| compound | space group | system | functional | remark | result |
|---|---|---|---|---|---|
| a-In-Ga-Mg-O (In:Ga:Mg = 1:1:1) containing an H_i defect | - | 154-atom model no. 3, EF = E_CBM, chemical potential from ½H2 | r2SCAN meta-GGA | a learned potential made the glass; the activation energy is too high, to judge by measurements on In-Ga-Zn oxides | combined formation (lowest) and long-range migration energy, E_f + Eb, in the +1 charge state 0.71 eV |
| ZrO2 | Pca21 | Au on Zr's site | DD-RSH-CAM | - | zero-phonon line energy E_ZPL for capture of an electron by the defect with charge -1 3.25 eV; structural relaxation energy after a defect of charge -1 captures an electron 1.45 eV; ⟨ħω⟩ (e⁻ capture, initial q = -1) 73 meV; Huang–Rhys factor S (lower bound, electron capture, q = -1) 19.9; classical electron capture barrier ΔEb (initial charge -1) 0.56 eV; luminescence band maximum for radiative capture of an electron by the defect with charge -1 1.80 eV |
| β-Ga2O3 | No. 12 | Li(Ga)–V(O) pair, Ga site: 4-fold O coordination, mean distance 1.84 Å, O site: 3-fold Ga coordination, mean distance 1.91 Å, net moment 2 μB (q = +2) and 1 μB (q = +1) | DD-r2SCAN | the host also self-traps holes; such barriers missed their lab check, and real ones can be far lower | Marcus hole-capture barrier, q = +1 0.00 eV |
| a-InGaO (In:Ga = 2:1) | - | In atom (bonded to 6 O; 2.82 Å from the defect) at interstitial H (charge -1; as a hydroxyl; nearest metals Ga at 2.6 Å, In at 2.7 Å, In at 2.7 Å, In at 2.8 Å and Ga at 3.0 Å) | r2SCAN meta-GGA | such values missed their lab check, which had only other elements; a learned potential made the glass; it may ionize in a larger cell; metals trap two of the electrons, and in HSE06 such forms are almost never as stable as charge +1 | QCC C_Q for In-115 140 MHz; asymmetry parameter η of the electric field gradient tensor 0.27 |
| zinc blende ZnO with Na on 4.17% of the cation sites and In on 4.17% of the cation sites | - | stress-free, one quasi-random Zn44Na2In2O48 cell | r2SCAN+rVV10 | not checked against measurements | E − Ewz 30.2 meV per formula unit |
| Hf0.5Zr0.5O2 in the polar orthorhombic Pca2_1 structure with Gd replacing 6.25% and Ti replacing 3.12% of the cations, charge-balanced by vacancies on 1.56% of the O sites | - | stress-free, one Zr15Hf14Gd2TiO63 SQS, monodomain, 1 = long axis, 3 = polarization direction with fluorite as the nonpolar reference | DFT-LDA | not checked against measurements; uncertain, as one strain is very soft; functionals disagree widely | d33 piezoelectric coefficient -2.4 pm/V |
| amorphous oxide with a metal composition of In:Ga:Zn = 3:2:1 | - | Zn atom (neighbours O at 1.87, 1.89 and 2.01 Å; nearest metal Zn at 3.18 Å; 2.47 Å from the defect) at an O vacancy (charge +2; the missing O was bonded to 1 In, 1 Ga and 2 Zn; nearest metals Ga at 2.3 Å, Zn at 2.3 Å, Zn at 2.5 Å, In at 2.6 Å and Zn at 3.1 Å) | LAK on r2SCAN geometries | such values missed their lab check; a learned potential made the glass | C_Q(⁶⁷Zn) 50.2 MHz; asymmetry parameter η of the electric field gradient tensor 0.47 |
| amorphous oxide with a metal composition of In:Ga:Zn = 1:2:1 | - | O atom (bonded to 1 In, 1 Ga and 1 Zn at 1.81 to 2.25 Å), defect-free quenched configuration #7 | r2SCAN with semicore states | such values missed their lab check; a learned potential made the glass | ¹⁷O NMR quadrupolar coupling parameter C_Q 5.79 MHz |
| cubic Y2O3 | No. 206 | Hf(Y)–Si(Y) pair, charge -1, C1 symmetry, atom: the defect's Si, with 2 O as neighbours | r2SCAN meta-GGA | - | single-atom spring constant k_max along the stiffest direction with all other atoms clamped 24.6 eV/Å²; on-site force constant along the intermediate principal axis (all other atoms fixed) 17.9 eV/Å²; on-site IFC (softest axis, other atoms fixed) 4.74 eV/Å² |
| monoclinic HfO2 | No. 14 | C(O)–S(O) pair, charge +2, on the O site with 3 Hf at 2.04 to 2.14 Å, atom: Hf with 5 O at 2.06 to 2.36 Å, 1 C at 2.16 Å and 1 S at 2.41 Å, 2.2 Å from the defect | PBEsol ΔSCF on r2SCAN geometries | such values missed their lab check, which had only other elements; the frozen core may make Hf's shifts 10 to 20% too large | change in hafnium 4f binding energy from its perfect-crystal value -0.41 eV |
| a-InGaO (In:Ga = 1:5) | - | O atom (bonded to 1 In and 2 Ga; 3.18 Å from the defect) at an O vacancy with one H 3.0 Å away (charge -1; as H on metal; the missing O was bonded to 3 Ga; the metals nearest to the vacant site are Ga at 1.4 Å, Ga at 1.7 Å, Ga at 2.2 Å, Ga at 3.5 Å and Ga at 3.5 Å) | HSE06 on r2SCAN geometries | such values missed their lab check; a learned potential made the glass; metals trap two of the electrons, and in HSE06 such forms are almost never as stable as charge +1; includes a lasting rearrangement of the glass; the sign means little, as η is near 1 | ¹⁷O NMR quadrupolar coupling parameter C_Q 3.30 MHz |
| bare α-quartz SiO2(0001) closed by siloxane bridges | - | etch step (*O)3SiF + HCl(g) → (*O)2SiClF + *OH (HCl breaking the Si-O back bond; once the site has reacted with 1 HF), supercell cross-section 1.44 nm² | transition-state theory on rev-vdW-DF2//r2SCAN+rVV10 | r2SCAN+rVV10 missed its lab check on barriers | base-10 logarithm of the reaction rate in s⁻¹ per unoccupied site, starting from the gaseous reactant at 1 Torr and 25 °C -16.0; base-10 logarithm of the reaction rate in s⁻¹ per unoccupied site, starting from the gaseous reactant at 1 Torr and 250 °C -8.2; base-10 logarithm of the reaction rate in s⁻¹ per unoccupied site, starting from the gaseous reactant at 1 Torr and 600 °C -3.9; log10 of the rate constant in s⁻¹ for reaction from the adsorbed state at 25 °C -10.4; log10 of the rate constant in s⁻¹ for reaction from the adsorbed state at 250 °C -1.3 |